First-principles data

[r²SCAN] intermetallic Y5RhZn4 (P4/mmm) (remark: metallic, and in good metals electrons carry most of the heat): bulk over shear modulus = 2.03, longitudinal sound speed = 4.44 km/s, transverse sound speed = 2.42 km/s, mean sound speed = 2.70 km/s, Debye temperature = 287 K, minimum lattice thermal conductivity = 0.66 W/(m K)
[r²SCAN] intermetallic MnRh2Ir5 (I4/mmm): colour CIELAB (L*) = 89, colour CIELAB (a*) = 0.00, colour CIELAB (b*) = 2, colour CIELAB (C*) = 2
[r²SCAN] strontium aluminum silicide Sr3Al2Si4 (C2/m): colour CIELAB (L*) = 74, colour CIELAB (a*) = 0.00, colour CIELAB (b*) = -1, colour CIELAB (C*) = 1
[r²SCAN] strontium gallium ruthenium oxide Sr2GaRuO6 (C2/m): magnetic moment = 0.00 μB per atom
[r²SCAN] intermetallic Sc4RhZnGa2 (R-3m): nearest neighbours (Sc–Rh) = 2.79 Å, nearest neighbours (Sc–Ga) = 2.83 Å, nearest neighbours (Sc–Zn) = 2.89 Å
[r²SCAN] lithium strontium gold sulfide LiSrAuS2 (P2/c): nearest neighbours (Au–S) = 2.30 Å, nearest neighbours (Li–S) = 2.56 Å, nearest neighbours (Sr–S) = 2.97 Å
[r2SCAN+rVV10] La6AsP3S2 (C2/m): interband ε2 (3 eV) = 5.8, interband ε2 (5 eV) = 7.5
[r2SCAN+U] gadolinium nickel oxide GdNiO2 (C2/m): magnetic moment = 0.00 μB per atom
[r²SCAN] intermetallic LaRuIn4 (Cmcm): absorption of a small sphere in water (400 to 700 nm) = 16 μm²/μm³, absorption of a small sphere in water (700 to 1350 nm) = 5.1 μm²/μm³
[HSE06] C13H13N3O3 (P-1): calculated least direct gap = 2.02 eV, calculated band gap with spin-orbit coupling = 2.00 eV
[r²SCAN] yttrium iron phosphide YFe2P2 (I4/mmm): interband ε2 (0.5 eV) = 51, interband ε2 (0.75 eV) = 38, interband ε2 (1 eV) = 26, interband ε2 (1.25 eV) = 21, interband ε2 (1.5 eV) = 22, interband ε2 (2 eV) = 16
[r²SCAN] Mg6AuGa (I4/mmm): reflectance (450 nm) = 83 %, reflectance (550 nm) = 84 %, reflectance (633 nm) = 85 %, reflectance (650 nm) = 85 %
[r²SCAN] intermetallic Sr3Ga2Al3 (P6_3/mmc) (remark: metallic, and in good metals electrons carry most of the heat): bulk over shear modulus = 1.42, longitudinal sound speed = 4.72 km/s, transverse sound speed = 2.84 km/s, mean sound speed = 3.14 km/s, Debye temperature = 318 K, minimum lattice thermal conductivity = 0.67 W/(m K)
[r²SCAN] ZrPd4Sn (Cmmm): colour CIELAB (L*) = 74, colour CIELAB (a*) = 0.00, colour CIELAB (b*) = 2, colour CIELAB (C*) = 2
[r2SCAN+U] sodium thallium tungsten fluoride NaTlWF6 (P-31c): electron mass (along c) = 26 m_e
[r2SCAN+rVV10 shifted to the HSE06 gap] rubidium platinum protactinium sulfide RbPtPaS3 (Cmcm): refractive index at long wavelengths = 2.84, electronic permittivity = 8.05, refractive index at 589 nm = 3.63, birefringence at long wavelengths = 0.708, birefringence at 589 nm = 2.058, onset of direct absorption at 1 per μm = 1.63 eV
[r²SCAN] intermetallic BaMgZn (P2_1/c): unscreened plasma energy of free electrons = 2.19 eV, least unscreened plasma energy over polarisations = 1.96 eV, lowest plasmon = 9.23 eV, plasmonic quality −ε1/ε2 at 633 nm = 0.78, sunlight absorbed by an opaque piece = 34 %, daylight through a 10 nm film = 38 %
[r2SCAN+rVV10] Cs2KGdAt6 (Fm-3m): electron density of states mass = 23 m_e, effective density of conduction states at 300 K = 2.8e+21 per cm³, distance to the next conduction band of its spin = 0.04 eV, distance to the conduction bottom of the other spin = 0.70 eV, hole mass = 1.3 m_e, hole density of states mass = 4.8 m_e
[r²SCAN] sodium thallium thulium fluoride NaTl2TmF6 (C2/m): mean Bader basin volume (Na) = 7.8 Å³, mean Bader basin volume (Tl) = 28.0 Å³, mean Bader basin volume (Tm) = 11.7 Å³, mean Bader basin volume (F) = 15.2 Å³
[r2SCAN+rVV10] In4As3P (P-43m): electron density of states mass = 0.028 m_e, effective density of conduction states at 300 K = 1.2e+17 per cm³, distance to the next conduction band = 1.28 eV, hole mass = 0.44 m_e, hole density of states mass = 1.4 m_e, effective density of valence states at 300 K = 4e+19 per cm³
[r²SCAN] intermetallic Y6PdAu5 (Cmmm): interband ε2 (0.5 eV) = 56, interband ε2 (0.75 eV) = 39, interband ε2 (1 eV) = 24, interband ε2 (1.25 eV) = 10, interband ε2 (1.5 eV) = 5.1, interband ε2 (2 eV) = 4.7
[r²SCAN] potassium tantalum oxide K5TaO5 (C2/c): volume = 18.5 Å³ per atom
[r²SCAN] Sr3Cu2Sc2O5Se2 (I4/mmm): gap slope with pressure = 74.5 meV/GPa, calculated gap slope with log volume = -6.76 eV, calculated least direct gap slope with log volume = -6.76 eV, hydrostatic bulk modulus = 90.7 GPa
[r²SCAN] intermetallic ScAgAl2 (P4/mmm): mean interband ε2 from 800 to 2500 nm = 29